Calculated properties

With r²SCAN, we obtain for an In atom (with a share of the trapped electrons; neighbours O at 2.12, 2.17, 2.24 and 2.29 Å; nearest metal Zn at 2.60 Å; 1.85 Å from the defect) at an O vacancy (charge 0; the missing O was bonded to 2 In, 1 Ga and 1 Zn; nearest metals Zn at 1.8 Å, In at 1.9 Å, In at 2.7 Å, Ga at 3.3 Å and Ga at 3.5 Å) in a-InGaZnO₄ (cooling rate 270 K/ps) (remark: not checked against measurements; a learned potential made the glass; includes a lasting rearrangement of the glass; with the core hole its sign may differ) an In 1s XPS binding energy shift (initial-state approximation) referenced to the mean of all In sites in the defect-free film of -0.26 eV and an In 1s binding energy shift without final-state effects, relative to the same atom in the absence of the defect of -0.30 eV.